formula	space group	system	method	V/N [Å³/atom]
Mn3Ni2Si	Fd-3m, no. 227	+0.5% biaxial strain in the (001) plane	MACE-MPA-0 (machine-learned potential)	12.6